Relaxed structures from a DFT study of an O vacancy near the interface of GeO2 on Ge(001)

They can include metastable forms and reference structures, such as a clean host or a free molecule. Learned potentials proposed many of the starting structures, and made any amorphous part.

A periodic cell (Ge124H6O62), relaxed in HSE06:
192
Lattice="11.3532 0 0 0 11.3532 0 0.4811 -0.3806 28.5721" pbc="T T T"
H 4.326 9.315 0.076
O 5 4.846 0.151
O 5.804 0.551 0.574
O 8.575 8.242 0.824
O 3.155 2.829 0.861
H 11.15 5.438 1.026
Ge 7.202 1.355 1.327
Ge 2.032 7.426 1.289
Ge 9.763 9.475 1.34
Ge 1.964 1.651 1.462
Ge 4.274 4.028 1.538
Ge 10.185 4.368 1.54
Ge 3.854 9.172 1.507
Ge 7.45 7.117 1.671
Ge 0.194 8.386 2.667
Ge 3.041 11.178 2.729
Ge 8.598 11.189 2.67
Ge 0.173 2.752 2.769
Ge 5.908 2.777 2.843
Ge 2.937 5.635 2.765
Ge 5.729 8.355 2.871
Ge 8.738 5.596 3.037
Ge 10.065 1.264 4.101
Ge 4.481 1.252 4.176
Ge 1.545 4.198 4.208
Ge 1.514 9.871 4.162
Ge 7.18 9.859 4.186
Ge 7.255 4.163 4.323
Ge 4.39 6.909 4.29
Ge 10.214 7.043 4.28
Ge 3.016 2.726 5.545
Ge 8.704 2.688 5.611
Ge 2.955 8.422 5.592
Ge 8.673 8.457 5.578
Ge 0.104 11.252 5.601
Ge 5.809 5.542 5.719
Ge 0.196 5.582 5.7
Ge 5.848 11.253 5.675
Ge 1.563 1.332 6.975
Ge 10.096 4.136 7.042
Ge 7.268 7.025 7.017
Ge 4.394 9.819 7.029
Ge 7.282 1.309 7.069
Ge 4.391 4.101 7.076
Ge 1.603 7.005 7.086
Ge 10.059 9.845 7.055
Ge 2.97 -0.091 8.403
Ge 0.175 2.73 8.447
Ge 8.665 5.582 8.418
Ge 5.837 8.415 8.448
Ge 8.672 -0.101 8.505
Ge 5.843 2.712 8.472
Ge 3.007 5.563 8.492
Ge 11.491 8.411 8.457
Ge 7.257 4.18 9.845
Ge 1.58 9.837 9.838
Ge 4.386 1.299 9.852
Ge 10.121 1.319 9.89
Ge 1.572 4.141 9.898
Ge 4.446 6.988 9.889
Ge 10.069 6.978 9.87
Ge 7.231 9.829 9.902
Ge 8.7 2.794 11.246
Ge 0.19 -0.126 11.283
Ge 5.764 -0.116 11.286
Ge 3.008 2.719 11.306
Ge 5.842 5.549 11.302
Ge 11.494 5.57 11.288
Ge 3.013 8.441 11.261
Ge 8.655 8.392 11.303
Ge 7.191 1.402 12.564
Ge 1.589 7.015 12.646
Ge 1.621 1.255 12.723
Ge 4.407 4.156 12.74
Ge 10.106 4.16 12.743
Ge 7.228 6.97 12.729
Ge 10.122 9.807 12.685
Ge 4.368 9.839 12.774
Ge 8.615 -0.029 13.869
Ge 5.832 2.717 14.134
Ge 11.573 2.688 14.087
Ge 2.965 5.613 14.101
Ge 5.766 8.369 14.142
Ge 11.585 8.395 14.132
Ge 8.683 5.601 14.15
Ge 2.978 -0.114 14.287
Ge 7.302 9.866 15.287
Ge 10.059 1.24 15.353
Ge 1.628 4.122 15.506
Ge 7.246 4.166 15.53
Ge 4.263 7.042 15.64
Ge 10.184 6.962 15.552
Ge 4.511 1.265 15.661
Ge 1.541 9.786 15.75
Ge 9.162 8.946 16.526
Ge 8.912 2.861 16.738
Ge 10.856 10.768 16.735
Ge 3.362 3.066 16.925
Ge 11.325 5.248 16.893
Ge 5.676 5.485 16.866
Ge 5.998 11.095 16.897
O 10.034 4.105 17.242
Ge 2.893 8.379 17.316
O 4.542 4.267 17.492
H 6.876 0.578 17.827
O 8.379 8.839 18.112
O 6.469 6.403 18.169
O 8.466 2.121 18.288
H 0.519 5.548 18.268
O 10.678 0.108 18.373
O 2.596 2.572 18.439
Ge 4.689 9.687 18.415
O 1.941 7.361 18.497
O 3.982 11.063 19.279
O 10.468 7.351 19.377
O 6.875 3.91 19.555
O 5.566 8.7 19.61
O 0.909 9.594 19.555
Ge 6.608 7.289 19.68
Ge 0.775 7.872 19.723
Ge 8.959 8.271 19.67
Ge 8.347 2.975 19.79
Ge 10.926 10.667 19.899
Ge 2.754 3.081 20.096
O 9.785 3.898 20.107
O 4.014 4.277 20.307
O 9.561 9.724 20.5
O 1.273 3.865 20.559
Ge 5.689 4.477 20.717
Ge 4.028 0.275 20.914
O 6.021 6.184 20.946
O 11.544 0.512 20.975
O 2.982 1.652 21.063
O 8.114 1.896 21.139
O 5.66 0.731 21.325
Ge 11.053 3.852 21.301
O 1.146 7.497 21.389
O 3.543 10.295 21.914
Ge 6.653 1.93 22.096
O 6.006 3.554 22.166
O 10.86 5.336 22.158
O 10.775 2.643 22.507
Ge 11.31 0.996 22.627
O 5.704 8.443 22.584
Ge 0.391 6.693 22.751
Ge 4.446 9.53 23.184
O 10.128 -0.069 23.28
O 10.424 7.526 23.588
O 1.365 0.961 23.657
O 7.027 1.536 23.735
O 3.412 2.895 23.66
O 7.705 6.442 23.669
Ge 6.109 7.179 23.75
O 1.704 6.285 23.831
O 4.657 6.162 23.911
H 3.905 3.605 24.082
O 3.244 8.643 24.082
O 5.069 10.835 24.16
Ge 3.177 6.956 24.512
Ge 2.103 2.237 24.593
Ge 9.226 6.711 24.599
O 7.945 10.379 24.631
Ge 6.594 0.128 24.653
Ge 9.554 -0.295 24.914
O 0.94 3.502 24.876
O 10.028 5.249 25.127
O 6.017 8.201 25.173
O 10.457 9.761 25.625
H 9.549 0.976 25.739
O 2.779 1.535 26.038
Ge 11.225 4.3 25.98
O 8.706 7.61 26.015
O 3.069 6.708 26.238
O 6.434 0.687 26.299
Ge 7.075 8.002 26.527
O 1.686 10.218 26.486
O 10.365 3.019 26.812
Ge 11.539 9.451 26.926
O 0.482 7.743 26.96
Ge 2.655 0.167 27.09
O 0.867 5.105 27.179
O 6.39 6.608 27.305
Ge 1.752 6.616 27.415
O 6.882 9.453 27.475
O 4.201 10.792 27.453
Ge 5.937 10.943 27.549
O 8.1 4.34 27.692
Ge 9.349 3.227 28.232
O 1.794 0.653 28.525
Ge 6.941 5.415 28.459
O 10.841 9.916 28.461
O 8.618 1.657 28.561

A periodic cell (Ge124H6O62), relaxed in HSE06:
192
Lattice="11.3532 0 0 0 11.3532 0 0.4811 -0.3806 28.5721" pbc="T T T"
H 4.337 9.3 0.073
O 4.998 4.85 0.153
O 5.804 0.545 0.579
O 8.578 8.236 0.825
O 3.16 2.821 0.861
H 11.169 5.416 1.024
Ge 7.205 1.346 1.329
Ge 2.031 7.416 1.283
Ge 9.765 9.469 1.343
Ge 1.969 1.644 1.463
Ge 4.277 4.023 1.538
Ge 10.193 4.355 1.534
Ge 3.859 9.159 1.501
Ge 7.455 7.109 1.671
Ge 0.199 8.378 2.667
Ge 3.05 11.168 2.722
Ge 8.601 11.179 2.676
Ge 0.18 2.743 2.771
Ge 5.913 2.771 2.843
Ge 2.939 5.628 2.765
Ge 5.734 8.346 2.871
Ge 8.747 5.584 3.03
Ge 10.074 1.254 4.102
Ge 4.489 1.241 4.173
Ge 1.55 4.187 4.211
Ge 7.186 9.844 4.192
Ge 1.526 9.863 4.159
Ge 7.266 4.154 4.321
Ge 4.397 6.899 4.289
Ge 10.22 7.03 4.278
Ge 3.024 2.712 5.545
Ge 8.713 2.678 5.611
Ge 2.964 8.413 5.592
Ge 8.68 8.437 5.583
Ge 0.119 11.244 5.598
Ge 5.819 5.532 5.715
Ge 0.201 5.571 5.702
Ge 5.853 11.243 5.676
Ge 1.577 1.318 6.983
Ge 10.105 4.121 7.047
Ge 7.275 7.002 7.029
Ge 4.403 9.807 7.034
Ge 10.077 9.83 7.044
Ge 7.293 1.297 7.068
Ge 4.405 4.088 7.07
Ge 1.611 6.995 7.083
Ge 2.983 -0.107 8.417
Ge 8.673 5.555 8.435
Ge 0.187 2.718 8.453
Ge 5.856 2.702 8.47
Ge 3.02 5.553 8.481
Ge 0.151 8.403 8.456
Ge 5.845 8.402 8.454
Ge 8.692 11.233 8.489
Ge 4.409 1.29 9.855
Ge 10.134 1.292 9.884
Ge 1.588 4.14 9.893
Ge 7.268 4.144 9.871
Ge 4.445 6.975 9.891
Ge 10.078 6.974 9.864
Ge 1.591 9.82 9.853
Ge 7.259 9.814 9.891
Ge 0.192 -0.145 11.294
Ge 5.812 -0.126 11.274
Ge 3.023 2.713 11.296
Ge 8.709 2.728 11.265
Ge 5.849 5.543 11.3
Ge 11.514 5.582 11.274
Ge 3.018 8.421 11.282
Ge 8.669 8.38 11.309
Ge 7.238 1.319 12.636
Ge 1.641 1.245 12.706
Ge 4.424 4.142 12.733
Ge 10.13 4.14 12.686
Ge 1.571 7.021 12.685
Ge 7.234 6.961 12.732
Ge 4.43 9.825 12.743
Ge 10.139 9.776 12.712
Ge 8.642 -0.14 13.991
Ge 0.241 2.705 14.047
Ge 5.862 2.708 14.124
Ge 8.693 5.544 14.09
Ge 2.964 5.595 14.088
Ge 3.056 -0.113 14.217
Ge 5.783 8.363 14.168
Ge 11.574 8.411 14.203
Ge 10.059 1.312 15.323
Ge 1.629 4.122 15.501
Ge 7.254 4.168 15.516
Ge 10.132 6.897 15.519
Ge 7.28 9.797 15.459
Ge 4.514 1.294 15.631
Ge 4.242 7.036 15.62
Ge 1.658 9.834 15.696
Ge 11.227 11.128 16.746
Ge 8.909 2.88 16.751
Ge 5.679 5.501 16.822
Ge 8.914 8.566 16.801
Ge 5.931 -0.215 16.926
Ge 3.373 3.082 16.909
Ge 11.316 5.241 16.87
O 10.326 9.636 17.003
O 10.059 4.079 17.289
Ge 2.89 8.375 17.307
O 4.567 4.274 17.475
H 6.819 0.6 17.867
O 6.505 6.481 18.066
H 0.527 5.592 18.225
O 8.466 2.105 18.287
O 11.129 0.477 18.369
O 2.637 2.555 18.421
Ge 4.636 9.712 18.422
O 1.927 7.368 18.479
Ge 8.983 8.318 19.241
O 3.91 11.063 19.301
O 6.857 3.918 19.517
O 10.46 7.328 19.451
O 0.908 9.604 19.509
Ge 6.645 7.322 19.626
O 5.605 8.749 19.554
Ge 0.761 7.891 19.708
Ge 10.973 10.756 19.738
Ge 8.322 2.976 19.784
O 9.445 9.894 19.964
Ge 2.733 3.087 20.075
O 9.743 3.915 20.118
O 3.992 4.284 20.291
O 1.238 3.874 20.483
Ge 5.673 4.499 20.677
Ge 3.973 0.291 20.93
O 5.998 6.211 20.863
O 11.524 0.405 21.026
O 2.923 1.667 21.064
O 8.072 1.899 21.131
O 5.606 0.765 21.317
Ge 11.042 3.854 21.277
O 1.15 7.515 21.373
O 3.509 10.31 21.935
Ge 6.612 1.952 22.09
O 5.993 3.589 22.137
O 10.876 5.323 22.16
O 10.78 2.629 22.468
Ge 11.268 0.972 22.633
O 5.678 8.457 22.585
Ge 0.385 6.704 22.726
Ge 4.421 9.54 23.195
O 10.046 -0.036 23.301
O 3.381 2.864 23.648
O 10.414 7.528 23.57
O 1.309 0.937 23.686
O 6.979 1.558 23.73
O 7.686 6.453 23.658
Ge 6.092 7.192 23.747
O 1.692 6.295 23.817
O 4.643 6.17 23.9
H 3.86 3.588 24.061
O 3.227 8.65 24.098
O 5.041 10.845 24.171
Ge 3.161 6.958 24.505
Ge 2.069 2.221 24.592
Ge 9.213 6.717 24.58
Ge 6.561 0.152 24.66
O 7.907 10.396 24.66
Ge 9.518 -0.284 24.946
O 0.926 3.506 24.869
O 10.004 5.252 25.12
O 5.997 8.203 25.177
O 10.446 9.771 25.624
H 9.519 0.973 25.79
O 2.757 1.532 26.04
Ge 11.206 4.303 25.968
O 8.697 7.622 25.994
O 3.053 6.695 26.231
O 6.402 0.709 26.308
Ge 7.069 8.009 26.52
O 1.68 10.21 26.493
O 10.351 3.017 26.8
Ge 11.527 9.45 26.924
O 0.469 7.741 26.957
Ge 2.643 0.164 27.093
O 0.843 5.106 27.173
O 6.396 6.612 27.306
Ge 1.737 6.611 27.407
O 6.876 9.46 27.47
O 4.188 10.793 27.468
Ge 5.925 10.947 27.552
O 8.095 4.331 27.696
Ge 9.348 3.22 28.229
O 1.785 0.654 28.53
Ge 6.941 5.415 28.457
O 10.834 9.913 28.462
O 8.621 1.648 28.563

A periodic cell (Ge124H6O62, charge -1, net moment 1 μB), relaxed in HSE06:
192
Lattice="11.3532 0 0 0 11.3532 0 0.4811 -0.3806 28.5721" pbc="T T T"
O 8.147 2.038 0.023
O 4.978 4.855 0.149
H 4.241 9.353 0.072
O 5.765 0.615 0.561
O 8.567 8.244 0.819
O 3.127 2.844 0.861
H 11.132 5.448 1.029
Ge 7.176 1.368 1.339
Ge 1.994 7.445 1.337
Ge 9.744 9.49 1.337
Ge 1.956 1.653 1.474
Ge 4.248 4.041 1.536
Ge 3.818 9.187 1.515
Ge 10.164 4.39 1.562
Ge 7.436 7.125 1.666
Ge 0.162 8.412 2.688
Ge 3.027 11.192 2.747
Ge 8.568 11.191 2.67
Ge 0.152 2.756 2.761
Ge 5.883 2.795 2.845
Ge 2.914 5.643 2.772
Ge 5.709 8.366 2.854
Ge 8.717 5.617 3.049
Ge 10.04 1.272 4.092
Ge 4.466 1.264 4.18
Ge 1.522 4.197 4.203
Ge 1.488 9.893 4.166
Ge 7.156 9.859 4.185
Ge 7.231 4.179 4.321
Ge 4.374 6.921 4.278
Ge 10.191 7.061 4.288
Ge 2.991 2.729 5.54
Ge 8.681 2.698 5.598
Ge 2.935 8.435 5.572
Ge 8.648 8.463 5.583
Ge 11.432 11.266 5.597
Ge 0.174 5.587 5.689
Ge 5.784 5.556 5.712
Ge 5.828 11.259 5.669
Ge 1.541 1.336 6.97
Ge 10.072 4.144 7.027
Ge 7.244 7.026 7.013
Ge 4.368 9.826 7.014
Ge 10.04 9.855 7.046
Ge 7.261 1.319 7.053
Ge 4.366 4.107 7.058
Ge 1.588 7.014 7.057
Ge 2.95 -0.089 8.396
Ge 0.148 2.735 8.427
Ge 8.634 5.574 8.411
Ge 5.814 8.426 8.427
Ge 11.478 8.411 8.431
Ge 8.649 -0.09 8.482
Ge 5.817 2.72 8.451
Ge 2.981 5.572 8.46
Ge 4.37 1.308 9.837
Ge 7.231 4.161 9.843
Ge 4.434 6.979 9.848
Ge 10.044 6.987 9.831
Ge 1.561 9.833 9.822
Ge 10.086 1.332 9.867
Ge 1.544 4.153 9.857
Ge 7.205 9.848 9.872
Ge 11.502 -0.119 11.239
Ge 11.434 5.545 11.239
Ge 3.013 8.423 11.218
Ge 5.767 -0.09 11.275
Ge 2.988 2.746 11.262
Ge 8.647 2.756 11.261
Ge 5.828 5.558 11.278
Ge 8.638 8.415 11.251
Ge 1.551 6.984 12.539
Ge 1.577 1.287 12.638
Ge 7.184 1.364 12.658
Ge 4.415 4.143 12.71
Ge 10.038 4.149 12.723
Ge 7.242 6.985 12.676
Ge 4.394 9.823 12.711
Ge 10.068 9.84 12.651
Ge 8.595 -0.082 14.012
Ge 11.478 2.642 14.037
Ge 2.912 5.586 13.99
Ge 11.543 8.384 13.968
Ge 2.96 -0.11 14.114
Ge 8.645 5.623 14.142
Ge 5.851 8.41 14.101
Ge 5.825 2.747 14.189
Ge 1.54 4.093 15.368
Ge 4.228 7.097 15.403
Ge 10.024 1.263 15.476
Ge 10.18 7.029 15.452
Ge 1.458 9.839 15.474
Ge 7.35 9.777 15.506
Ge 4.441 1.194 15.568
Ge 7.209 4.261 15.621
Ge 3.138 2.889 16.772
Ge 8.945 3.004 16.831
Ge 11.376 5.355 16.754
Ge 5.377 5.481 16.783
Ge 9.227 8.817 16.828
Ge 10.917 10.732 16.768
Ge 5.935 -0.221 16.915
Ge 2.863 8.491 16.914
O 4.422 4.044 17.084
O 10.114 4.229 17.288
H 6.773 0.713 17.797
H 0.715 5.849 18.008
O 11.43 -0.009 18.345
O 2.411 2.501 18.341
O 5.497 6.281 18.347
Ge 4.417 9.825 18.324
O 8.518 2.317 18.409
O 8.795 8.188 18.381
O 3.907 -0.103 19.246
O 11.281 7.124 19.538
O 2.886 6.868 19.622
O 5.06 8.743 19.587
O 1.626 9.373 19.641
O 7.148 4.338 19.741
Ge 4.636 7.054 19.657
O 4.271 3.942 19.825
Ge 11.591 10.456 19.85
Ge 8.479 3.205 19.91
Ge 2.809 3.013 19.959
Ge 9.542 7.874 20.072
O 9.985 4.013 20.196
Ge 1.416 7.707 20.157
O 10.19 9.611 20.33
O 1.492 3.978 20.561
Ge 5.676 4.51 20.67
Ge 4.071 0.314 20.921
O 0.76 0.322 20.983
O 5.328 6.187 21.029
O 3.097 1.742 21.113
O 8.138 2.088 21.204
O 5.728 0.735 21.314
Ge 11.29 3.894 21.339
O 1.372 7.705 21.92
O 3.609 10.327 21.93
Ge 6.639 2.002 22.089
O 5.896 3.584 22.131
O 11.019 2.511 22.343
O 11.161 5.265 22.382
Ge 11.619 0.891 22.533
O 5.697 8.437 22.646
Ge 0.513 6.698 23.036
O 10.396 -0.154 23.17
Ge 4.482 9.576 23.229
O 1.558 0.947 23.713
O 6.999 1.647 23.744
O 3.475 3.007 23.781
O 7.706 6.436 23.805
O 10.467 7.482 23.771
Ge 6.143 7.24 23.858
O 4.708 6.229 24.143
H 3.903 3.758 24.201
O 1.745 6.3 24.228
O 3.306 8.72 24.199
O 5.139 10.889 24.166
O 8.058 10.489 24.465
Ge 6.677 0.183 24.619
Ge 2.169 2.274 24.654
Ge 9.233 6.687 24.723
Ge 3.246 7.058 24.725
Ge 9.686 -0.234 24.76
O 0.906 3.449 24.907
O 9.995 5.202 25.25
O 6.134 8.337 25.231
H 9.698 1.087 25.504
O 10.424 9.826 25.662
Ge 11.264 4.294 26.038
O 2.807 1.593 26.131
O 8.752 7.602 26.144
O 6.562 0.657 26.298
O 3.163 6.905 26.469
O 1.683 10.243 26.476
Ge 7.122 8.029 26.616
O 10.424 3.018 26.903
Ge 11.529 9.492 26.932
O 0.464 7.777 27.005
Ge 2.685 0.162 27.093
O 0.946 5.127 27.188
O 6.383 6.615 27.31
O 4.246 10.78 27.375
Ge 1.744 6.674 27.491
Ge 5.975 10.952 27.538
O 6.923 9.461 27.59
O 8.076 4.32 27.7
Ge 9.34 3.234 28.263
Ge 6.926 5.411 28.459
O 10.837 9.947 28.477
O 1.831 0.579 28.556

A periodic cell (Ge124H6O62, charge -1, net moment 1 μB), relaxed in HSE06:
192
Lattice="11.3532 0 0 0 11.3532 0 0.4811 -0.3806 28.5721" pbc="T T T"
H 4.321 9.311 0.07
O 4.99 4.84 0.164
O 5.921 0.344 0.513
O 8.581 8.261 0.808
O 3.144 2.816 0.877
H 11.157 5.413 1.013
Ge 7.212 1.297 1.274
Ge 2.042 7.405 1.261
Ge 9.78 9.479 1.329
Ge 1.949 1.646 1.484
Ge 4.271 4.016 1.546
Ge 10.173 4.356 1.517
Ge 3.844 9.169 1.499
Ge 7.429 7.128 1.595
Ge 0.198 8.364 2.647
Ge 3.024 11.164 2.736
Ge 8.611 11.184 2.672
Ge 5.903 2.726 2.804
Ge 0.157 2.755 2.777
Ge 2.935 5.63 2.767
Ge 5.727 8.351 2.851
Ge 8.704 5.596 2.986
Ge 10.058 1.262 4.112
Ge 4.469 1.24 4.174
Ge 1.532 4.2 4.212
Ge 1.499 9.852 4.161
Ge 7.174 9.853 4.179
Ge 7.241 4.143 4.285
Ge 4.389 6.908 4.284
Ge 10.186 7.032 4.253
Ge 3.002 2.72 5.547
Ge 8.685 2.689 5.609
Ge 2.946 8.414 5.593
Ge 8.66 8.448 5.577
Ge 0.094 11.241 5.605
Ge 5.801 5.524 5.704
Ge 0.168 5.583 5.694
Ge 5.836 11.244 5.675
Ge 1.547 1.325 6.984
Ge 10.073 4.136 7.046
Ge 7.25 7.013 7.018
Ge 4.376 9.817 7.035
Ge 7.261 1.311 7.072
Ge 4.375 4.099 7.078
Ge 1.58 7.004 7.085
Ge 10.042 9.841 7.062
Ge 2.954 -0.094 8.42
Ge 8.643 5.578 8.435
Ge 8.65 -0.099 8.511
Ge 0.151 2.728 8.454
Ge 5.822 2.712 8.485
Ge 2.983 5.561 8.495
Ge 5.815 8.41 8.454
Ge 11.475 8.41 8.469
Ge 4.363 1.303 9.873
Ge 10.089 1.328 9.907
Ge 1.544 4.142 9.907
Ge 7.231 4.179 9.872
Ge 4.42 6.987 9.9
Ge 10.046 6.983 9.883
Ge 1.561 9.837 9.86
Ge 7.205 9.835 9.911
Ge 5.746 -0.107 11.313
Ge 11.511 -0.119 11.295
Ge 2.979 2.729 11.323
Ge 8.665 2.792 11.289
Ge 5.816 5.559 11.329
Ge 11.463 5.568 11.306
Ge 2.992 8.434 11.287
Ge 8.627 8.399 11.312
Ge 7.155 1.407 12.631
Ge 1.585 1.267 12.734
Ge 1.554 7.009 12.67
Ge 10.082 9.82 12.697
Ge 4.375 4.167 12.766
Ge 10.064 4.178 12.78
Ge 7.212 6.983 12.758
Ge 4.362 9.831 12.796
Ge 8.581 -0.042 13.93
Ge 11.528 2.695 14.11
Ge 2.933 5.618 14.137
Ge 11.53 8.397 14.13
Ge 5.79 2.754 14.194
Ge 8.653 5.63 14.212
Ge 5.774 8.383 14.192
Ge 2.941 -0.124 14.27
Ge 10.01 1.263 15.396
Ge 7.306 9.862 15.402
Ge 1.568 4.131 15.532
Ge 7.182 4.236 15.611
Ge 10.144 7.027 15.618
Ge 4.443 1.255 15.658
Ge 4.249 7.057 15.658
Ge 1.489 9.787 15.708
Ge 9.138 8.969 16.746
Ge 8.856 2.905 16.773
Ge 10.874 10.815 16.771
Ge 5.951 -0.208 16.922
Ge 3.26 3.009 16.939
Ge 11.29 5.292 16.924
Ge 5.569 5.508 17.003
O 9.96 4.18 17.24
Ge 2.899 8.444 17.266
O 4.535 4.13 17.399
H 6.821 0.679 17.813
O 11.072 0.285 18.336
O 8.401 2.192 18.332
H 0.503 5.565 18.297
O 8.358 8.713 18.306
Ge 4.594 9.793 18.427
O 2.542 2.608 18.503
O 5.952 6.306 18.518
O 2.053 7.381 18.469
O 10.658 7.572 19.245
O 3.93 -0.157 19.286
O 5.325 8.776 19.649
O 1.211 9.682 19.596
Ge 0.936 7.963 19.71
O 7.098 4.155 19.77
Ge 6.499 7.432 19.833
Ge 8.444 3.034 19.855
Ge 9.148 8.386 19.921
Ge 11.256 10.817 19.866
O 10.015 3.745 20.046
Ge 2.869 3.135 20.134
O 4.164 4.305 20.212
O 9.807 10.017 20.37
O 1.447 3.947 20.719
Ge 4.089 0.304 20.948
Ge 5.762 4.528 20.856
O 0.503 0.634 20.996
O 3.184 1.769 21.155
O 8.184 1.935 21.179
O 5.768 0.636 21.328
Ge 11.179 3.841 21.335
O 5.956 6.205 21.362
O 1.209 7.524 21.386
O 3.548 10.383 21.985
Ge 6.704 1.88 22.101
O 10.862 5.355 22.097
O 5.969 3.454 22.212
O 5.663 8.471 22.411
Ge 11.478 1.016 22.648
O 10.874 2.646 22.556
Ge 11.733 6.722 22.704
O 10.325 -0.125 23.237
Ge 4.475 9.506 23.175
Ge 6.042 6.959 23.286
O 7.705 6.306 23.463
O 10.375 7.533 23.498
O 1.487 1.011 23.737
O 7.087 1.494 23.738
O 4.52 6.053 23.691
O 3.522 2.966 23.767
O 1.627 6.323 23.858
H 3.87 3.821 24.042
O 3.241 8.624 24.039
O 5.134 10.741 24.225
Ge 9.157 6.654 24.435
Ge 3.175 6.93 24.437
O 8.026 10.342 24.52
Ge 6.665 0.072 24.631
Ge 2.181 2.324 24.65
O 5.941 7.923 24.844
Ge 9.63 11.019 24.829
O 0.99 3.569 24.88
O 10.016 5.237 25.036
H 9.603 0.954 25.629
O 10.441 9.716 25.64
Ge 11.208 4.338 25.934
O 8.599 7.526 25.853
O 2.8 1.642 26.134
O 3.09 6.667 26.178
Ge 6.921 7.847 26.246
O 6.518 0.619 26.286
O 1.66 10.32 26.441
O 10.366 3.041 26.772
Ge 11.56 9.488 26.922
O 0.552 7.796 26.994
Ge 2.652 0.223 27.105
O 0.811 5.152 27.166
O 6.302 6.496 27.16
O 6.683 9.287 27.218
Ge 1.786 6.611 27.365
O 4.188 10.843 27.481
Ge 5.934 10.85 27.472
O 8.083 4.312 27.679
Ge 9.351 3.214 28.196
Ge 6.91 5.416 28.378
O 8.63 1.638 28.532
O 10.855 9.94 28.463
O 1.775 0.641 28.556
